Calculated properties

formula, symmetry, theory, K0 [GPa]
sarcopside-type Ni₃(PO₄)₂, P2₁/c, r2SCAN+U+rVV10, 117
MnBe₃, P4/mmm, r2SCAN meta-GGA, 123
Mn₅Al, Cmmm, r2SCAN meta-GGA, 74
Tc2Al, I4/mmm, r2SCAN meta-GGA, 244